DFT results

According to r²SCAN+rVV10 with HSE06 band edges, a ZnSiAs₂(101) (I-42d)/BaSnO₃(100) (Pm-3m) heterostructure has a valence band offset ΔE_v (positive if lower in the substrate) of 2.28 eV and a conduction band offset ΔE_c (positive if lower in the substrate) of 1.39 eV.
According to r²SCAN+rVV10 with HSE06 band edges, Pmn21 Ag3PS4(100) on P42/mnm SnO2(110) has a valence band offset ΔE_v (positive if lower in the substrate) of 1.97 eV and a conduction band offset ΔE_c (positive if lower in the substrate) of 1.42 eV.
According to r²SCAN+rVV10 with HSE06 band edges, a Ba₂In₂O₅(100) (Ima2)/BaO₂(001) (I4/mmm) heterostructure has a valence band offset ΔE_v (positive if lower in the substrate) of 0.0210 eV and a conduction band offset ΔE_c (positive if lower in the substrate) of -1.66 eV.
According to r²SCAN+rVV10 with HSE06 band edges, a WSe₂(0001) (P6₃/mmc)/MgAl₂C₂(10-11) (P-3m1) heterostructure, fit 3 has a valence band offset ΔE_v (positive if lower in the substrate) of -0.770 eV and a conduction band offset ΔE_c (positive if lower in the substrate) of -1.88 eV.
At the r²SCAN+rVV10 with HSE06 band edges level, a CuGaO₂(11-20) (R-3m)/TcP₃(100) (Pnma) heterostructure shows a valence band offset ΔE_v (positive if lower in the substrate) of -0.0713 eV and a conduction band offset ΔE_c (positive if lower in the substrate) of 1.42 eV.
At the r²SCAN+rVV10 with HSE06 band edges level, a Mg₂GeO₄(110) (Fd-3m)/BaSnO₃(110) (Pm-3m) heterostructure shows a valence band offset ΔE_v (positive if lower in the substrate) of -0.139 eV and a conduction band offset ΔE_c (positive if lower in the substrate) of 2.53 eV.
When the interface of SrF2 with InP is measured, the valence band offset is 6.4 eV (in size, (001) face, photoemission) and the conduction band offset is 3.46 eV (in size, (001) face, photoemission). At the r²SCAN+rVV10 with HSE06 band edges level, a SrF₂(111) (Fm-3m)/InP(111)B (F-43m) heterostructure, fit 2 shows a valence band offset ΔE_v (positive if lower in the substrate) of -5.24 eV and a conduction band offset ΔE_c (positive if lower in the substrate) of 2.44 eV.
According to r²SCAN+rVV10 with HSE06 band edges, a Sc₂Se₃(001) (Fddd)/RbLaO₂(10-14) (R-3m) heterostructure, fit 3 has a valence band offset ΔE_v (positive if lower in the substrate) of 2.26 eV and a conduction band offset ΔE_c (positive if lower in the substrate) of -1.24 eV.
According to r²SCAN+rVV10 with HSE06 band edges, a La₂Hf₂O₇(110) (Fd-3m)/BaSe₃(001) (P-42₁m) heterostructure, fit 2 has a valence band offset ΔE_v (positive if lower in the substrate) of -0.936 eV and a conduction band offset ΔE_c (positive if lower in the substrate) of 3.11 eV.
According to r²SCAN+rVV10 with HSE06 band edges, a NaBr(100) (Fm-3m)/GeTe(100) (Fm-3m) heterostructure, fit 2 has a valence band offset ΔE_v (positive if lower in the substrate) of -2.63 eV and a conduction band offset ΔE_c (positive if lower in the substrate) of 2.43 eV.
According to r²SCAN+rVV10 with HSE06 band edges, a SiC₂N₄(100) (Pn-3m)/CuI(10-10) (P6₃mc) heterostructure has a valence band offset ΔE_v (positive if lower in the substrate) of -1.87 eV and a conduction band offset ΔE_c (positive if lower in the substrate) of 1.10 eV.
At the r²SCAN+rVV10 with HSE06 band edges level, a SiO₂(001) (P4₁2₁2)/C(100) (Fd-3m) heterostructure shows a valence band offset ΔE_v (positive if lower in the substrate) of -2.91 eV and a conduction band offset ΔE_c (positive if lower in the substrate) of -0.662 eV.